Calculated properties

Compound	Symmetry	Method	Phonon contribution to the Helmholtz free energy (T = 50 K) [meV per atom]	Phonon contribution to the Helmholtz free energy (T = 100 K) [meV per atom]	Phonon contribution to the Helmholtz free energy (T = 200 K) [meV per atom]	Phonon contribution to the Helmholtz free energy (T = 298 K) [meV per atom]	Phonon contribution to the Helmholtz free energy (T = 600 K) [meV per atom]	Phonon contribution to the Helmholtz free energy (T = 1000 K) [meV per atom]
cubic trigermanium tetranitride	I-43d	r2SCAN meta-GGA	88	88	82	70	3	-139
tetragonal Sr₅Bi₃F	I4/mcm	r²SCAN+rVV10	18	10	-21	-63	-237	-528
tetragonal MnInAlSe₄	I-4	r²SCAN+rVV10	30	25	3	-29	-171	-419
monoclinic Ca₂InRuO₆	P2₁/c	r2SCAN meta-GGA	62	60	51	34	-54	-228
orthorhombic thallium cadmium trichloride	Pnma	r²SCAN+rVV10	21	13	-16	-56	-223	-504
Ca5N2S2	C2/m	r2SCAN meta-GGA	44	42	29	7	-102	-304
monoclinic YGaO₃	C2/c	r2SCAN meta-GGA	65	63	54	37	-51	-224
rhombohedral Sr₃MgPdO₆	R-3c	r2SCAN meta-GGA	57	55	45	27	-67	-248